First-principles data

Al2Ga2Ba (I4/mmm)
functional: r²SCAN
Vzz at the Ba nucleus: 4.99 ×10²¹ V/m²
EFG asymmetry parameter η at the Ba site: 0.00
magnitude of CQ(Ba): 28.5 MHz
highest-frequency Ba NQR line: 14.2 MHz
Vzz at the Ga nucleus: 1.42 ×10²¹ V/m²
EFG asymmetry parameter η at the Ga site: 0.00

Rh2MgP (Pnma)
functional: r²SCAN
Vzz at the Mg nucleus: -1.09 ×10²¹ V/m²
EFG asymmetry parameter η at the Mg site: 0.54
magnitude of CQ(Mg): 5.23 MHz
highest-frequency Mg NQR line: 1.49 MHz
Vzz at the Rh nucleus: 2.90 ×10²¹ V/m²
EFG asymmetry parameter η at the Rh site: 0.33

NpK3Rb2O6 (C2/m)
functional: r²SCAN
Vzz at the Rb nucleus: 9.54 ×10²¹ V/m²
EFG asymmetry parameter η at the Rb site: 0.13
magnitude of CQ(Rb): 30.8 MHz
highest-frequency Rb NQR line: 15.4 MHz
Vzz at the Np nucleus: -8.49 ×10²¹ V/m²
EFG asymmetry parameter η at the Np site: 0.62

Ga2Ag2Se3S (C2)
functional: r²SCAN
Vzz at the Ag nucleus: 6.13 ×10²¹ V/m²
EFG asymmetry parameter η at the Ag site: 0.59
Vzz at the Ga nucleus: 0.153 ×10²¹ V/m²
EFG asymmetry parameter η at the Ga site: 0.66
magnitude of CQ(Ga): 0.631 MHz
highest-frequency Ga NQR line: 0.337 MHz